DFT-r2SCAN gives Sr6Sc2Al4O15 (C2) a rms displacement along one axis at 0 K (Sr) of 0.041 Å, a rms displacement along one axis at 0 K (Sc) of 0.040 Å, a rms displacement along one axis at 0 K (Al) of 0.042 Å and a rms displacement along one axis at 0 K (O) of 0.060 Å.

DFT-r2SCAN predicts that CaSiF6 (calcium fluorosilicate) (R-3, No. 148) has a rms displacement along one axis at 0 K (Ca) of 0.050 Å, a rms displacement along one axis at 0 K (Si) of 0.045 Å and a rms displacement along one axis at 0 K (F) of 0.068 Å.

DFT-r2SCAN predicts that Nd2TiO5 (Pnma) has a rms displacement along one axis at 0 K (Nd) of 0.032 Å, a rms displacement along one axis at 0 K (Ti) of 0.038 Å and a rms displacement along one axis at 0 K (O) of 0.056 Å.

r²SCAN+U predicts that Sr9Ni7O21 (R-3c) has a rms displacement along one axis at 0 K (Sr) of 0.039 Å, a rms displacement along one axis at 0 K (Ni) of 0.038 Å and a rms displacement along one axis at 0 K (O) of 0.057 Å.

DFT-r2SCAN predicts that defect chalcopyrite manganese thiogallate has a rms displacement along one axis at 0 K (Mn) of 0.051 Å, a rms displacement along one axis at 0 K (Ga) of 0.044 Å and a rms displacement along one axis at 0 K (S) of 0.053 Å.

DFT-r2SCAN gives Mg2SrF6 (P-31m, No. 162) a rms displacement along one axis at 0 K (Sr) of 0.042 Å, a rms displacement along one axis at 0 K (Mg) of 0.051 Å and a rms displacement along one axis at 0 K (F) of 0.065 Å.

DFT-r2SCAN predicts that FeB-type NiY (Pnma, No. 62) has a rms displacement along one axis at 0 K (Y) of 0.042 Å and a rms displacement along one axis at 0 K (Ni) of 0.050 Å.

DFT-r2SCAN predicts that InNiSm (P-62m, No. 189) has a rms displacement along one axis at 0 K (Sm) of 0.037 Å, a rms displacement along one axis at 0 K (Ni) of 0.049 Å and a rms displacement along one axis at 0 K (In) of 0.039 Å.

r²SCAN+U gives MnScO3 (P63cm) a rms displacement along one axis at 0 K (Mn) of 0.039 Å, a rms displacement along one axis at 0 K (Sc) of 0.041 Å and a rms displacement along one axis at 0 K (O) of 0.053 Å.

DFT-r2SCAN predicts that MgBa2O3 (C2/c, No. 15) has a rms displacement along one axis at 0 K (Ba) of 0.038 Å, a rms displacement along one axis at 0 K (Mg) of 0.049 Å and a rms displacement along one axis at 0 K (O) of 0.065 Å.

DFT-r2SCAN gives Zn2GeSiN4 (P2_1, No. 4) a rms displacement along one axis at 0 K (Zn) of 0.039 Å, a rms displacement along one axis at 0 K (Ge) of 0.032 Å, a rms displacement along one axis at 0 K (Si) of 0.038 Å and a rms displacement along one axis at 0 K (N) of 0.048 Å.

r²SCAN+U predicts that Mn2FeP3O12 (C2/c, No. 15) has a rms displacement along one axis at 0 K (Mn) of 0.039 Å, a rms displacement along one axis at 0 K (Fe) of 0.046 Å, a rms displacement along one axis at 0 K (P) of 0.040 Å and a rms displacement along one axis at 0 K (O) of 0.061 Å.

DFT-r2SCAN gives ZnMg31O32 (Pm-3m, No. 221) a rms displacement along one axis at 0 K (Mg) of 0.047 Å, a rms displacement along one axis at 0 K (Zn) of 0.039 Å and a rms displacement along one axis at 0 K (O) of 0.051 Å.

DFT-r2SCAN gives RhHg2 (P4/mmm) a rms displacement along one axis at 0 K (Rh) of 0.036 Å and a rms displacement along one axis at 0 K (Hg) of 0.036 Å.

DFT-r2SCAN gives NbAs (niobium arsenide) (I4_1md, No. 109) a rms displacement along one axis at 0 K (Nb) of 0.032 Å and a rms displacement along one axis at 0 K (As) of 0.035 Å.

r²SCAN+U gives MoCa6O8 (I4/mmm, No. 139) a rms displacement along one axis at 0 K (Ca) of 0.045 Å, a rms displacement along one axis at 0 K (Mo) of 0.031 Å and a rms displacement along one axis at 0 K (O) of 0.055 Å.

r²SCAN+U predicts that Cr4CoMgO8 (F-43m, No. 216) has a rms displacement along one axis at 0 K (Mg) of 0.048 Å, a rms displacement along one axis at 0 K (Co) of 0.039 Å, a rms displacement along one axis at 0 K (Cr) of 0.035 Å and a rms displacement along one axis at 0 K (O) of 0.050 Å.

DFT-r2SCAN predicts that Ga2Sr2SiO7 (P2_1, No. 4) has a rms displacement along one axis at 0 K (Sr) of 0.041 Å, a rms displacement along one axis at 0 K (Ga) of 0.038 Å, a rms displacement along one axis at 0 K (Si) of 0.042 Å and a rms displacement along one axis at 0 K (O) of 0.058 Å.

r²SCAN+rVV10 gives Hg3CdTe4 (P-43m) a rms displacement along one axis at 0 K (Hg) of 0.050 Å, a rms displacement along one axis at 0 K (Cd) of 0.050 Å and a rms displacement along one axis at 0 K (Te) of 0.044 Å.

DFT-r2SCAN gives La4N2S3 (C2/c, No. 15) a rms displacement along one axis at 0 K (La) of 0.035 Å, a rms displacement along one axis at 0 K (N) of 0.058 Å and a rms displacement along one axis at 0 K (S) of 0.056 Å.

r²SCAN+rVV10 predicts that SrH4P2O6 (P-1, No. 2) has a rms displacement along one axis at 0 K (Sr) of 0.042 Å, a rms displacement along one axis at 0 K (H) of 0.133 Å, a rms displacement along one axis at 0 K (P) of 0.049 Å and a rms displacement along one axis at 0 K (O) of 0.068 Å.

r²SCAN+rVV10 gives CeSe2Br2 (C2/m, No. 12) a rms displacement along one axis at 0 K (Ce) of 0.039 Å, a rms displacement along one axis at 0 K (Se) of 0.053 Å and a rms displacement along one axis at 0 K (Br) of 0.053 Å.

r²SCAN+rVV10 predicts that GaS (gallium(II) sulfide) (C2/m, No. 12) has a rms displacement along one axis at 0 K (Ga) of 0.045 Å and a rms displacement along one axis at 0 K (S) of 0.051 Å.

r²SCAN+rVV10 predicts that MgBaSbF (P4/nmm, No. 129) has a rms displacement along one axis at 0 K (Ba) of 0.040 Å, a rms displacement along one axis at 0 K (Mg) of 0.059 Å, a rms displacement along one axis at 0 K (Sb) of 0.040 Å and a rms displacement along one axis at 0 K (F) of 0.067 Å.

r²SCAN+U gives RhGaCoO4 (P4_122, No. 91) a rms displacement along one axis at 0 K (Co) of 0.040 Å, a rms displacement along one axis at 0 K (Ga) of 0.035 Å, a rms displacement along one axis at 0 K (Rh) of 0.029 Å and a rms displacement along one axis at 0 K (O) of 0.050 Å.

r²SCAN+rVV10 predicts that BI3 (P63/m) has a rms displacement along one axis at 0 K (B) of 0.068 Å and a rms displacement along one axis at 0 K (I) of 0.055 Å.

r²SCAN+rVV10 gives Sn2Sb2Te5 (P-3m1) a rms displacement along one axis at 0 K (Sn) of 0.045 Å, a rms displacement along one axis at 0 K (Sb) of 0.045 Å and a rms displacement along one axis at 0 K (Te) of 0.041 Å.

DFT-r2SCAN predicts that diopside (calcium magnesium metasilicate) has a rms displacement along one axis at 0 K (Ca) of 0.048 Å, a rms displacement along one axis at 0 K (Mg) of 0.049 Å, a rms displacement along one axis at 0 K (Si) of 0.040 Å and a rms displacement along one axis at 0 K (O) of 0.054 Å.

DFT-r2SCAN predicts that Cr4GeS8 (F-43m, No. 216) has a rms displacement along one axis at 0 K (Cr) of 0.043 Å, a rms displacement along one axis at 0 K (Ge) of 0.039 Å and a rms displacement along one axis at 0 K (S) of 0.048 Å.

DFT-r2SCAN gives HP-potassium triborate a rms displacement along one axis at 0 K (K) of 0.063 Å, a rms displacement along one axis at 0 K (B) of 0.051 Å and a rms displacement along one axis at 0 K (O) of 0.054 Å.

DFT-r2SCAN gives Cu3YS3 (P-31m, No. 162) a rms displacement along one axis at 0 K (Y) of 0.039 Å, a rms displacement along one axis at 0 K (Cu) of 0.054 Å and a rms displacement along one axis at 0 K (S) of 0.049 Å.

DFT-r2SCAN gives Ga3Co2Ca (Cmcm, No. 63) a rms displacement along one axis at 0 K (Ca) of 0.056 Å, a rms displacement along one axis at 0 K (Co) of 0.041 Å and a rms displacement along one axis at 0 K (Ga) of 0.043 Å.